DFT (r2SCAN) run on N on O's site in amorphous InGaZnO4 of low density (5.24 g/cm³), at an O site originally bonded to Ga at 1.86 Å, Ga at 1.90 Å, Zn at 2.03 Å, Zn at 2.27 Å (remark: a learned potential made the glass; not checked against measurements, and a related check on crystals missed; a single hole may be bound too weakly; one site in one model; includes a lasting rearrangement of the glass; the holes would rather be in the valence band) finished: (0/+) CTL below the CBM = 1.46 eV, (0/+) CTL above the VBM = -0.11 eV